| Compound | System | Functional | Remark | Formation energy for E_F in the middle of the band gap [eV] |
|---|---|---|---|---|
| hexagonal CsCdBr3 | cadmium interstitial, defect formation energy minimized over growth conditions | r²SCAN+rVV10 with HSE06 band edges | further charges may be stable | 1.65 |